AlCr4S8 (F-43m) / r²SCAN / formation energy from the elements -1.0 eV atom⁻¹
CaNpTiO6 (P-31c) / r2SCAN+U / E_VBM − E_VBM(opposite spin) 0.24 eV / onset of opposite-spin states above the bottom of the conduction band 0.17 eV
Pd5P2 (C2/c) / r²SCAN / bare Drude plasma energy 2.78 eV / smallest eigenvalue of the unscreened plasma frequency tensor 2.50 eV / lowest plasmon frequency 18.53 eV / −ε1/ε2 at 633 nm 0.16 / opaque-surface solar absorptance α_sol 44 % / visible transmittance T_vis at a film thickness of 10 nm 31 %
FeSnWO6 (C2/c) / r2SCAN+U / W 5d electron count per atom (filled states) 3.0 / centroid of the occupied W 5d PDOS (E_VBM = 0) -5.81 eV / O 2p electron count per atom (filled states) 5.0 / centroid of the occupied O 2p PDOS (E_VBM = 0) -4.06 eV
La4Ag2InAl (R-3m) / r²SCAN / bulk modulus B0 50 GPa
WFe4Rh (F-43m) / r²SCAN / calculated band gap with SOC 0.00 eV
CaHg(SO4)2 (P-3m1) / HSE / calculated smallest valence-to-conduction band separation at the same k-point 4.36 eV / calculated band gap with SOC 4.15 eV / calculated lowest direct bandgap including spin-orbit interaction 4.37 eV
Zr2SiAs3 (P-4m2) / r²SCAN / average partial charge on zirconium by Bader partitioning 1.65 e / average partial charge on silicon by Bader partitioning -0.24 e / average partial charge on arsenic by Bader partitioning -1.02 e
Pt4Cu15Au (P4/mmm) / r²SCAN / N(EF) with SOC 0.34 per eV per atom
Ta2Cr3Ge (P6_3/mmc) / r²SCAN / shear modulus μ 137 GPa / E 346 GPa / negative ratio of transverse to axial strain 0.27 / mass density 11.8 g/cm3 / modulus of hydrostatic compression 246 GPa / universal elastic anisotropy index 0.03
Ca5N2S2 (C2/m) / r²SCAN / single-crystal elastic constant C44 46.9 GPa / single-crystal elastic constant C55 43.8 GPa / single-crystal elastic constant C66 43.7 GPa / single-crystal elastic constant C15 -3.8 GPa / single-crystal elastic constant C25 -4.6 GPa / single-crystal elastic constant C35 15.1 GPa
Mo2Zn9Ga3 (P-3m1) / r²SCAN / Vzz at the Ga nucleus -15.7 ×10²¹ V/m² / EFG asymmetry (Ga) 0.25 / absolute value of eQV_zz/h at the gallium nucleus 65.1 MHz / maximum gallium nuclear quadrupole resonance (NQR) frequency 32.9 MHz
C3H9AsN6O4 (P-1) / r2SCAN+rVV10 / single-crystal elastic constant C44 16.8 GPa / single-crystal elastic constant C55 13.0 GPa / single-crystal elastic constant C66 14.8 GPa / single-crystal elastic constant C14 -0.6 GPa / single-crystal elastic constant C15 -3.8 GPa / single-crystal elastic constant C16 5.7 GPa
Ca3Bi2Te6 (R-3m) / r2SCAN shifted to the HSE06 gap + SOC / calculated energy difference ΔE (absorption onset minus band gap) 0.00 eV / direct absorption edge (α = 10 μm⁻¹) 1.13 eV / α_dir(589 nm) 31 per μm / ideal solar cell efficiency for a 0.5 μm thick absorber with direct absorption only 6.3 %
Co5Pt (Cm) / r²SCAN / DOS at EF 0.77 per eV per atom
Y3ZnSi2 (Pnma) / r²SCAN / plasma frequency ωp 1.76 eV / √⟨v_F²⟩ 2.52 ×10⁵ m/s / electrical resistivity times electron MFP 42.4 ×10⁻¹⁶ Ω m² / ωp,min 1.30 eV / highest plasma frequency ωp in any direction 2.43 eV / ρ0λ along the best axis 22.2 ×10⁻¹⁶ Ω m²
MgRhIrSi (F-43m) / r²SCAN / plasma frequency ωp 4.45 eV / √⟨v_F²⟩ 5.40 ×10⁵ m/s / electrical resistivity times electron MFP 18.4 ×10⁻¹⁶ Ω m²
Mn2P3 (C2/m) / r²SCAN / bulk modulus B0 75 GPa
C10H12Br2O4 (P2_1/c) / HSE / calculated smallest valence-to-conduction band separation at the same k-point 3.54 eV / calculated band gap with SOC 3.54 eV
YNi4Au8 (I4/mmm) / r²SCAN / DOS at EF 0.53 per eV per atom
CeRu3B2 (P6/mmm) / r²SCAN / mean Ce Bader volume 17.6 Å^3 / mean Ru Bader volume 15.2 Å^3 / mean B Bader volume 7.8 Å^3
C16H6N4O4 (P21) / r2SCAN+rVV10 shifted to the HSE06 gap / long-wavelength refractive index 2.11 / high-frequency dielectric constant 4.46 / optical constant n at 589 nm 2.81 / double refraction at long wavelengths 0.757 / Δn at 589 nm 1.704 / direct absorption edge (α = 1 μm⁻¹) 2.09 eV
MoPt14Zn (P4/mmm) / r²SCAN / reflectance at 450 nm 72 % / reflectance at 550 nm 75 % / reflectance at 633 nm 76 % / reflectance at 650 nm 76 %
C7H2Ag2O6 (C2/c) / r2SCAN+rVV10 / average partial charge on silver by Bader partitioning 0.72 e / average partial charge on hydrogen by Bader partitioning 0.17 e / average partial charge on carbon by Bader partitioning 0.78 e / average partial charge on oxygen by Bader partitioning -1.21 e